Computed values

At the r²SCAN level, the (10-13) surface plane of Sr4Nb2O9 (space group P6_3/m, no. 176) (remark: may be polar) shows a surface energy of 1.0 J/m2.